First-principles data

At the PBE level, W7Nb [P-4m2] (remark: doubtful) shows a density of states within about 0.2 eV of the Fermi energy of 0.443 states/eV per atom.

According to PBEsol, δ′-NbN [P63/mmc] (+1.6% biaxial strain in the (0001) plane) has a lowest zone-center optical phonon frequency (negative if imaginary) of 160.5 cm⁻¹.

At the PBE level, WGeSiO<sub>6</sub> [P2] shows an enthalpy of formation of -1.9 eV atom⁻¹.

At the LDA level, Ge<sub>2</sub>VSbTe<sub>5</sub> [P3m1] (remark: doubtful: it includes the strain energy of another functional's geometry) shows an enthalpy of formation of -0.1 eV atom⁻¹.

According to PET-OMat-S+D3(BJ) (machine-learned potential), MgZnO<sub>2</sub> [P3m1] (under uniaxial strain of -2% in the [0001] direction) has a cell volume per atom of 12 Å³ per atom.

According to rev-vdW-DF2, Pt<sub>3</sub>TeSe<sub>5</sub> [P31m] has a density of states within about 0.2 eV of the Fermi energy of 0.296 states/eV per atom.

At the PBEsol level, yttrium borate (YBO<sub>3</sub>) [Pnma] (pressure: 3 GPa) shows an a of 5.426 angstrom, a b lattice parameter of 4.928 angstrom, a lattice parameter c of 7.695 angstrom, a mass per unit volume of 4.767 g/cc, a mean nearest-neighbor separation of 1.542 angstrom and a ⟨d⟩ from the Y site to its 9 NNs of 2.432 angstrom.

At the LAK level, Pt<sub>2</sub>Cu<sub>3</sub>Al<sub>3</sub> [P-6m2] shows a density of states within about 0.2 eV of the Fermi energy of 0.437 states/eV per atom.

According to rev-vdW-DF2, WReSe4 [P-6m2] has a density of states within about 0.2 eV of the Fermi energy of 0.619 states/eV per atom.

At the PBE level, Cd<sub>3</sub>ZnS<sub>4</sub> [P3m1] shows a lowest zone-center optical phonon frequency (negative if imaginary) of 36.56 cm⁻¹.

At the rigid-ion Morse (force field) level, Mg2ZrSiO6 [R3] shows a VRH shear modulus G of 74.04 GPa, an E<sub>VRH</sub> of 192.2 GPa, an elastic tensor component C<sub>11</sub> of 331.8 GPa, an elastic tensor component C<sub>12</sub> of 143.6 GPa, an elastic tensor component C<sub>13</sub> of 74.27 GPa and an elastic tensor component C<sub>33</sub> of 226.0 GPa.

At the PBEsol level, Na<sub>2</sub>MgSe<sub>2</sub> [Ibam] (under uniaxial strain of -1.2% in the [001] direction) shows an a of 7.023 angstrom, a b lattice parameter of 11.38 angstrom, a lattice parameter c of 6.225 angstrom, a mass per unit volume of 3.048 g/cc, a mean nearest-neighbor separation of 2.685 angstrom and a shortest Se–X distance (X in the first shell) of 2.564 angstrom.